RPBE ΔSCF on r2SCAN+rVV10 geometries predicts that a C atom (in a molecule with no bond to the surface; bonded to 3 C and Ru; one of 2 alike) of intact adsorbed Ru(EtCp)2 on clean (110) surface of NiAl (1.08 nm⁻² coverage) (remark: its lab check passed, but had no case like this; the hole is probably overscreened in this small cell) has a BE(C 1s) relative to the Fermi edge with single-line experimental calibration of 284.71 eV.
r2SCAN predicts that an O atom (bonded to 2 In and 2 Zn; 3.13 Å from the defect) at interstitial H (charge -1; as H on metal; nearest metals In at 1.8 Å, In at 2.8 Å, Ga at 3.0 Å, Zn at 3.2 Å and In at 3.3 Å) in amorphous InGaZnO4 of low density (5.24 g/cm³) (remark: not checked against measurements; a learned potential made the glass; usually not the lowest form at this charge; includes a lasting rearrangement of the glass; without the cell's charged background, about 0.2 eV higher per unit of positive charge; with the core hole its sign may differ) has an O 1s XPS binding energy shift (initial-state approximation) referenced to the mean of all O sites in the defect-free film of -0.28 eV and an initial-state O 1s core-level binding energy shift relative to the same atom in the defect-free structure of -0.13 eV.